Si-rich hydrogenated amorphous silicon nitride (a-SiN:H, 13 at.% H, Si52N56H16 supercell), reaction Si-N + H2 → Si-H + H-N of one molecule with one Si-N bond, at one 1.79 Å bond picked for a low product, with the attacked Si bonded to 3 N and 1 Si, and the leaving N to 3 Si at angles of 111° and 128° to the bond by PBE0-D3(BJ) on r²SCAN+rVV10 geometries (remark: barely checked against measurements; the glass is a bond-switching model; probably about 0.2 eV too low, to judge by coupled cluster on molecules) => barrier height ΔE‡ relative to the infinitely separated molecule and glass 1.73 eV, Ea (from the molecule's lowest state next to the bond) 1.66 eV